Computed values

- PdAuSnBi (space group P3m1), (11-20) surface, 6.4 Å film: r²SCAN (remark: doubtful) electronic DOS in a window of about ±0.2 eV centered on the Fermi energy 0.679 states/eV per atom
- La3InSn3 (space group C2/m), (001) surface, 14.7 Å film: vdW-DF-cx electronic DOS in a window of about ±0.2 eV centered on the Fermi energy 0.586 states/eV per atom
- KPtF6 (space group R-3), (11-20) surface, 3.7 Å film: PBEsol electronic DOS in a window of about ±0.2 eV centered on the Fermi energy 1.768 states/eV per atom
- Au<sub>3</sub>Ag<sub>2</sub>In (space group Pmmn), (100) surface, 4.8 Å thin film: r²SCAN (remark: doubtful) electronic DOS in a window of about ±0.2 eV centered on the Fermi energy 0.410 states/eV per atom
- La<sub>3</sub>Cu (space group P4/mmm): optB88-vdW electronic DOS in a window of about ±0.2 eV centered on the Fermi energy 1.396 states/eV per atom, avg. Fermi velocity v<sub>F</sub> 3.324 10⁵ m/s
- BaPd<sub>2</sub>Sb<sub>2</sub>, (100) slab, ≈7 Å thick, Pd → Pt substitution at the outermost Pd sites: HSEsol electronic DOS in a window of about ±0.2 eV centered on the Fermi energy 0.416 states/eV per atom
- La<sub>3</sub>Ga<sub>3</sub>Ge (space group Imm2), (010) surface, 4.4 Å thin film: PBEsol electronic DOS in a window of about ±0.2 eV centered on the Fermi energy 0.792 states/eV per atom
- Ti<sub>3</sub>Ru<sub>2</sub> (space group P4/mmm), (101) surface, 9.0 Å thin film: HSE06 electronic DOS in a window of about ±0.2 eV centered on the Fermi energy 0.405 states/eV per atom
- Hf<sub>2</sub>TaSSe<sub>5</sub> (space group Cm), free-standing 2D crystal, 1-layer slab: HSE06+D3(BJ) electronic DOS in a window of about ±0.2 eV centered on the Fermi energy 0.260 states/eV per atom
- Ta<sub>2</sub>Nb<sub>2</sub>CrN<sub>5</sub> (space group I4mm), (110) surface, 6.5 Å thin film: r2SCAN+rVV10 (remark: not the ground state; doubtful) electronic DOS in a window of about ±0.2 eV centered on the Fermi energy 0.373 states/eV per atom
- Zr4PtZn (space group C2/m), (100) surface, 5.4 Å film: PBEsol electronic DOS in a window of about ±0.2 eV centered on the Fermi energy 1.465 states/eV per atom
- Hf5C4N (space group I4/m), (100) surface, 10.9 Å film: HSE06 electronic DOS in a window of about ±0.2 eV centered on the Fermi energy 0.099 states/eV per atom
- SrLaGe4 (space group I-4m2): PBEsol electronic DOS in a window of about ±0.2 eV centered on the Fermi energy 0.411 states/eV per atom
- Ir<sub>2</sub>B<sub>3</sub> (space group P6<sub>3</sub>/mmc): HSE06 electronic DOS in a window of about ±0.2 eV centered on the Fermi energy 0.177 states/eV per atom
- Nb<sub>2</sub>Co (space group I4/mcm), (101) surface, 9.6 Å thin film: r²SCAN electronic DOS in a window of about ±0.2 eV centered on the Fermi energy 1.067 states/eV per atom
- CuAl2-type Ta<sub>2</sub>Ni, (100) surface, 9.2 Å thin film: mBEEF electronic DOS in a window of about ±0.2 eV centered on the Fermi energy 1.065 states/eV per atom
- Ni<sub>4</sub>CuSn (space group C2/m): r²SCAN electronic DOS in a window of about ±0.2 eV centered on the Fermi energy 0.790 states/eV per atom
- Au<sub>2</sub>AgIn<sub>2</sub> (space group Pmmn), (100) surface, 9.2 Å thin film: OFR2 electronic DOS in a window of about ±0.2 eV centered on the Fermi energy 0.345 states/eV per atom
- IrIn3 (space group Pnma), (110) surface, 5.5 Å film: r2SCAN+SOC electronic DOS in a window of about ±0.2 eV centered on the Fermi energy 0.379 states/eV per atom
- Y<sub>2</sub>Pd<sub>2</sub>In, (100) slab, ≈8 Å thick, Pd → Cu substitution at the outermost Pd sites: vdW-DF2 electronic DOS in a window of about ±0.2 eV centered on the Fermi energy 0.757 states/eV per atom
- Y4SiGeS2 (space group I-4m2), (100) surface, 8.5 Å film: r2SCAN+SOC electronic DOS in a window of about ±0.2 eV centered on the Fermi energy 0.171 states/eV per atom
- Ti<sub>3</sub>Nb (space group Amm2): OFR2 electronic DOS in a window of about ±0.2 eV centered on the Fermi energy 1.643 states/eV per atom, avg. Fermi velocity v<sub>F</sub> 2.511 10⁵ m/s
- Nb6Mo5Mn (space group Immm), (001) surface, 6.7 Å film: WC electronic DOS in a window of about ±0.2 eV centered on the Fermi energy 1.326 states/eV per atom
- ZrTa<sub>3</sub>Ga<sub>2</sub> (space group Fmm2): BEEF-vdW electronic DOS in a window of about ±0.2 eV centered on the Fermi energy 0.507 states/eV per atom
- IrIn2 (space group I4/mcm), (101) surface, 4.3 Å film: PBEsol electronic DOS in a window of about ±0.2 eV centered on the Fermi energy 0.495 states/eV per atom
- Mg<sub>3</sub>ZnAl (space group C2/m), (110) surface, 16.7 Å thin film: HISS electronic DOS in a window of about ±0.2 eV centered on the Fermi energy 0.352 states/eV per atom
- PdGaO2 (space group R-3m), (11-20) surface, 13.2 Å film: r²SCAN electronic DOS in a window of about ±0.2 eV centered on the Fermi energy 0.135 states/eV per atom
- Pd<sub>2</sub>In (space group Pnma), (001) surface, 16.5 Å thin film: PBEsol electronic DOS in a window of about ±0.2 eV centered on the Fermi energy 0.400 states/eV per atom
- PdAu<sub>2</sub>Sn<sub>2</sub> (space group C2/c): HISS (remark: doubtful) electronic DOS in a window of about ±0.2 eV centered on the Fermi energy 0.289 states/eV per atom
- Ti<sub>3</sub>Ni<sub>2</sub> (space group P4/mmm), (101) surface, 8.7 Å thin film: PBEsol electronic DOS in a window of about ±0.2 eV centered on the Fermi energy 1.239 states/eV per atom, degree of spin polarisation around E<sub>F</sub> 3.50 %, maximum site-projected spin moment 0.901 μ_B
- La<sub>2</sub>CoAg (space group P2<sub>1</sub>/m), (110) surface, 10.3 Å thin film: HSE06 electronic DOS in a window of about ±0.2 eV centered on the Fermi energy 0.551 states/eV per atom
- In<sub>2</sub>Sn<sub>7</sub> (space group P-31m), (10-10) surface, 9.8 Å thin film: vdW-DF-cx electronic DOS in a window of about ±0.2 eV centered on the Fermi energy 0.441 states/eV per atom